* yttrium orthoniobate (space group Imm2, #44): DFT (PBE) m_e* 1.17 m0
* Ge1 Nb2 Si3 W2 (space group Pmm2, #25): vdW-DF E_form 0.00 eV per atom